Computed values

We ran r²SCAN on InAs (F-43m) with Y on 6.25% of the In sites (1.1×10²¹ cm⁻³) (periodic array of neutral dopants, at the undoped r2SCAN+rVV10 lattice, site symmetry -43m) (remark: not checked against measurements) and found that its mean nearest-neighbor distance of Y is 2.746 Å, its displacement of Y from the lattice site is 0.00 Å and its mean nearest-neighbor distance of the replaced atom in the undoped host is 2.634 Å. When the reaction O-H* + Ru(EtCp)2 → O-Ru(EtCp)* + EtCpH (Ru(EtCp)2 = bis(ethylcyclopentadienyl)ruthenium) at a full inhibitor layer of butylphosphonic acid (bound by BuPO3H2 + OH* → PC4H10O3* + H2O; 3.4 per nm²) on a-TiO2 (4.1 OH/nm²) (1.46 nm² supercell) is calculated with r2SCAN+rVV10 (remark: not checked against measurements; from a constrained structure, not a true saddle; its electronic state is in doubt; one patch of a glass that a learned potential made), the transition-state energy (relative to the separated reactants) is 7.84 eV, the activation barrier (from the adsorbed state) is 8.73 eV and the shift of the transition-state energy by the inhibitor (inhibited less uninhibited surface, each at its best site) is 7.43 eV. We ran r2SCAN on HSE06 geometries on C_i in wurtzite aluminium nitride [P63mc] (charge +1, spin 1/2, about Cs symmetry, nucleus: Al with 4 N at 1.85 to 1.91 Å, 1.91 Å from the atom with the most spin) (remark: the isotropic part lacks core polarization) and found that its isotropic ²⁷Al hyperfine coupling a is -6.24 MHz and its axial ²⁷Al hyperfine coupling b (A∥ = a + 2b) is -0.70 MHz. We ran r2SCAN ΔSCF on an O atom (neighbours Zn at 1.90 Å (which has 4 O), Zn at 1.92 Å (4 O), Zn at 2.01 Å (4 O), In at 2.36 Å (6 O); H at 2.27 Å; 2.27 Å from the defect) at interstitial H (charge -1; as H on metal; nearest metals Zn at 1.6 Å, Zn at 1.7 Å, In at 2.7 Å, Zn at 2.7 Å and In at 2.8 Å) in amorphous In-Zn mixed oxide with a molar In-to-Zn ratio of 1:3 (remark: not checked against measurements; a learned potential made the glass; usually not the lowest form at this charge; without the cell's charged background, about 0.2 eV higher per unit of positive charge) and found that its core-level O 1s binding-energy shift (relative to its element's mean in the defect-free film) is -0.20 eV. When CsCl-type LuCd [Pm-3m] is calculated with RPBE, the lattice constant a is 3.722 Å. When LuCd (Pm-3m) is measured, a = 3.64 Å (CsCl type, 298 K). We ran optB88-vdW//rev-vdW-DF2 on the reaction Ru(tmm)(CO)3* → Ru(CO)3* + tmm* on Ru(0001) precovered with 1.9 tmm per nm² (1.59 nm² cell, tmm: trimethylenemethane) (remark: the same calculation in rev-vdW-DF2 missed its lab check on clean surfaces' barriers; DFT didn't follow the whole path; the clean surface's value is doubtful; it binds differently on the clean surface) and found that its energy of the transition state less that on the clean surface, both relative to the gas is 0.95 eV. When a substrate-free Hf0.5Zr0.5O2 film 8 cation layers thick, cut parallel to the (011) plane of the monoclinic P21/c crystal (alternately stacked hafnium and zirconium planes, uncoated) is calculated with r2SCAN+rVV10 (remark: not checked against measurements), the mean bond length in cation layer 1 (counted from the surface, mean of both faces) is 2.069 Å, the mean bond length in cation layer 2 (counted from the surface, mean of both faces) is 2.128 Å, the mean bond length in cation layer 3 (counted from the surface, mean of both faces) is 2.131 Å and the mean bond length in cation layer 4 (counted from the surface, mean of both faces) is 2.136 Å. We ran scalar-relativistic r2SCAN on an isolated pair of neutral Al and Rb atoms (lowest electronic state found, positive if the Rb end is positive) and found that its dipole moment (1.8 Å apart) is 7.07 D, its dipole moment (2 Å apart) is 7.19 D, its dipole moment (2.2 Å apart) is 7.30 D, its dipole moment (2.4 Å apart) is 7.51 D, its dipole moment (2.6 Å apart) is 7.88 D and its dipole moment (2.8 Å apart) is 8.42 D. When gaseous SbH (name: antimony monohydride) is calculated with binary-encounter-Bethe (BEB) theory on Hartree-Fock orbitals with an ωB97M-V threshold (remark: not checked against measurements), the electron-impact ionization rate coefficient (Maxwellian electrons, kT = 2 eV) is 6.1e-16 m³/s, the electron-impact ionization rate coefficient (Maxwellian electrons, kT = 3 eV) is 3.5e-15 m³/s, the electron-impact ionization rate coefficient (Maxwellian electrons, kT = 5 eV) is 1.6e-14 m³/s and the electron-impact ionization rate coefficient (Maxwellian electrons, kT = 10 eV) is 6.1e-14 m³/s. When the reaction C4H7O2* + H* → nPrCOOH at a full inhibitor layer of butanoic acid (bound by nPrCOOH + OH* → C4H7O2* + H2O; 5.0 per nm²) on a-HfO2 (6.7 OH/nm²) (1.19 nm² supercell) is calculated with transition-state theory on HSE06-D3(BJ)//r2SCAN+rVV10 (remark: r2SCAN+rVV10 missed its lab check on layers' densities and losses; one patch of a glass that a learned potential made; the loss may only thin the layer), the log10 of the net rate per site in s⁻¹, ignoring competing reactions (150 °C) is -10.9, the log10 of the net rate per site in s⁻¹, ignoring competing reactions (250 °C) is -5.1, the log10 of the net rate per site in s⁻¹, ignoring competing reactions (350 °C) is -1.2 and the log10 of the net rate per site in s⁻¹, ignoring competing reactions (450 °C) is 1.6. We ran CCSD(T)//ωB97X-D3(BJ) on the gas-phase dissociative ionization e⁻ + SnH2(NCMe) → SnH(NCMe)⁺ + H + 2 e⁻ (NCMe: acetonitrile) (remark: not checked against measurements) and found that its thermochemical threshold energy at 0 K is 8.58 eV. When interstitial fluorine (F_i) diffusion in tantalum(III) nitride (TaN) [P-6m2] (highest saddle point for 3D diffusion, F coordinated by 3 N and 4 Ta, host N displaced from lattice sites) is calculated with r²SCAN, the Bader charge of F is -0.80 e and the Bader volume of F is 6.8 Å³. When a surface Si atom (bonded to 3 O, and to C of the adsorbate; 1.4 Å below the adsorbate-free surface's top heavy atom) beside reacted AlMe2Cl (split into CH3AlCl (on O) and CH3 (on Si)) on dehydrated a-SiO2 (strained, exposed Si sites, 1.4 free OH nm⁻²) (0.69 nm⁻² coverage) is calculated with PBEsol ΔSCF on r2SCAN+rVV10 geometries (remark: its lab check passed, but had no case like this; one small patch, and a learned potential made the glass; the surface is metastable, as it has a lower form; other products may be lower), the core-level Si 2p3/2 binding energy (from the vacuum level of the adsorbate-free surface, calibrated to one measured line) is 108.28 eV and the core-level Si 2p3/2 binding-energy shift (relative to the substrate's own line) is -0.29 eV. We ran rev-vdW-DF2 on the reaction H2* → 2 H* on Si-terminated CoSi2(111) precovered with 13.5 Si per nm² (surface cell area 1.12 nm²) (remark: this method missed its lab check on clean surfaces' barriers; the saddle has no imaginary mode on a rigid slab; the clean surface was searched harder than the layer; the clean surface's value is doubtful) and found that its energy of the transition state less that on the clean surface, both relative to the gas is 0.09 eV. When the gas-phase reaction Hf(OEt)4 → HfH(OEt)3 + MeCHO is calculated with transition-state theory on PBE0-D3(BJ)//ωB97M-V (remark: not checked against measurements; the saddle lies below the separated products), the log10 of the high-pressure rate constant in s⁻¹ (200 °C) is -10.7, the log10 of the high-pressure rate constant in s⁻¹ (300 °C) is -6.6 and the log10 of the high-pressure rate constant in s⁻¹ (400 °C) is -3.7. We ran LC-ωPBE-D3(BJ)/SMD//B3LYP-D4 with no outer waters on the aqueous equilibrium [Cu(H2O)4]⁺ + CH2N5⁻ ⇌ [Cu(CH2N5)(H2O)] + 3 H2O (ligand, in any protonation state: 5-aminotetrazolate) (remark: the same calculation in ωB97M-V/SMD missed its lab check; the method's mean absolute error on like measurements is 8.8 log units) and found that its log10 of the binding constant at 25 °C is 12.4.